DFT results

triclinic TaHf4Se10 (P-1), Ti replacing Hf (site 1 of 2), 1 in 8
functional: rVV10
substitution energy: 0.61 eV

trigonal niobium monosulfide (P-3m1)
functional: PBEsol+DMFT
max. long-lived d moment (PM state): 0.132 Bohr magnetons
largest instantaneous d-shell moment m_inst: 1.694 Bohr magnetons

Sc5GeS5 (C2/m), Cl substituting for S (site 2 of 3), 1 in 20
functional: HSE
electronic DOS in a window of about ±0.4 eV centered on the Fermi energy: 0.206 states/eV per atom

triclinic MnTi9Ge7 (P1), middle pair
functional: HSEsol
remark: doubtful: it includes the strain energy of another functional's geometry
energy change ΔE on forming the pair from isolated defects: 0.331 eV

rhombohedral Al4Ga2InN7 (R3m), Se replacing N (site 5 of 7), 1 in 21
functional: GGA-PBEsol
computed widest DOS gap near the Fermi level EF: 0.617 eV
computed gap between the highest occupied and lowest unoccupied levels: 0.000 eV

orthorhombic HgCu2GeS2Se2 (Fmm2), Zn replacing Hg, 1 in 4
functional: GGA-PBEsol
substitution energy: -0.92 eV

trigonal AsTe2 (0001) surface (P-3m1), 10.9 Å film
functional: GGA-PBEsol
electronic DOS in a window of about ±0.2 eV centered on the Fermi energy: 1.128 states/eV per atom

tetragonal Al2YLa (110) surface (P4/mmm), 20.6 Å film
functional: r²SCAN+rVV10
electronic DOS in a window of about ±0.2 eV centered on the Fermi energy: 0.461 states/eV per atom

tetragonal Ni4Ru (I4/m)
functional: HSE
remark: doubtful: it includes the strain energy of another functional's geometry
enthalpy of formation: 0.26 eV atom⁻¹

rhombohedral InAsF6 (11-20) surface (R-3), 7.6 Å film
functional: GGA-PBEsol
valence band maximum below the vacuum level: 7.84 eV

cubic Cu3Y3Sb4 (I-43d), S replacing Sb, 1 in 16
functional: MACE-MPA-0 (machine-learned potential)
substitution energy: -0.21 eV

cubic NH4At (110) surface (P-43m), 6.2 Å film
functional: PET-MAD-S 1.6 (machine-learned potential)
surface energy σ: 0.13 J m⁻²

tetragonal PbMgP2 (I-42d)
functional: HSE
volume per atom: 26.2 Å³ per atom

HfTiC2 (R3m), N substituting for C (site 8 of 8), 4.17% N
functional: r²SCAN
a-axis length: 3.181 Å
unit-cell edge length c: 61.93 Å
⟨d⟩ from the doped site to its 6 NNs: 2.292 Å
relative change in mean atomic volume: -0.262 %

Ti2Ni5Pd (I4/mmm)
functional: EAM (force field)
volume per atom: 13.1 Å³ per atom

monoclinic In3Ag8 (100) surface (C2/m), 13.5 Å film
functional: OFR2
remark: doubtful: it includes the strain energy of another functional's geometry
surface energy σ: 1.01 J m⁻²

monoclinic Bi3SbSe4Cl4 (Cm)
functional: HSE06+D3(BJ)
B0: 24 GPa

RuGa (P4/mmm), neutral Ru-on-Ga antisite, under -1.5% of biaxial strain in the (001) plane, 32-atom cell
functional: SOGGA11
electronic DOS in a window of about ±0.4 eV centered on the Fermi energy: 0.874 states/eV per atom

trigonal Al2CuRu3 (P-3m1)
functional: PET-OMat-S (machine-learned potential)
volume per atom: 13.3 Å³ per atom

CaVGe3 (P63/mmc)
functional: r²SCAN
volume per atom: 18.6 Å³ per atom

hexagonal Au8PdAgSr2 (P-6m2)
functional: MACE-MPA-0 (machine-learned potential)
enthalpy of formation: -0.45 eV atom⁻¹

tetragonal Pt3LaSb (I4mm)
functional: r²SCAN
enthalpy of formation: -0.88 eV atom⁻¹

monoclinic Ni5Co3 (P2/m)
functional: EAM (force field)
shear modulus (VRH average): 76.96 GPa
Hill Young's modulus EH: 202.0 GPa
polycrystalline Poisson's ratio ν (Hill average): 0.312
polycrystalline P-wave velocity: 5.637 km s⁻¹
polycrystalline transverse sound velocity: 2.944 km s⁻¹
Debye temperature from elastic constants: 441.0 K

Mn5FeC2 (Pmn21)
functional: r²SCAN
electronic DOS in a window of about ±0.4 eV centered on the Fermi energy: 1.105 states/eV per atom

CdI2-type silicon disulfide (P-3m1), isolated sheet, 3 layers
functional: rVV10
computed bandgap energy: 1.34 eV

trigonal ZrTaCSn (P-3m1), N replacing C (next to 6 Zr), 1 in 8
functional: HISS
electronic DOS in a window of about ±0.4 eV centered on the Fermi energy: 0.306 states/eV per atom

orthorhombic Ag2K2GeS4 (Fddd), Rb replacing K, 1 in 8
functional: optB88-vdW
computed widest DOS gap near the Fermi level EF: 1.559 eV
computed gap between the highest occupied and lowest unoccupied levels: 1.559 eV

trigonal In3Ag5 (P3m1), neutral vacant Ag site (site 4 of 5), 32-atom cell, Ag-rich
functional: GGA-PBEsol
E_form: 0.67 eV

CdSn3O4 (P21/m), neutral Sn-on-Cd antisite, 32-atom cell, from the pure elements
functional: r²SCAN
remark: doubtful: it includes the strain energy of another functional's geometry
E_form: -1.23 eV

tetragonal CdNa2GeSe4 (I-4)
functional: HSE
computed widest DOS gap near the Fermi level EF: 2.526 eV
computed gap between the highest occupied and lowest unoccupied levels: 2.526 eV

tetragonal Ni4Pd (100) surface (I4/mmm), 8.9 Å film
functional: HSE
remark: doubtful: the cells may be in different spin or electronic states, so their differences needn't come from the stated change
electronic DOS in a window of about ±0.2 eV centered on the Fermi energy: 0.274 states/eV per atom
spin polarization near the Fermi level: -15.89 %
largest single-site spin moment (m_max): 1.247 Bohr magnetons

tetragonal AlCo8 (100) surface (I4/mmm), 11.1 Å film
functional: GGA-PBEsol
electronic DOS in a window of about ±0.2 eV centered on the Fermi energy: 1.132 states/eV per atom
spin polarization near the Fermi level: -67.40 %
largest single-site spin moment (m_max): 1.850 Bohr magnetons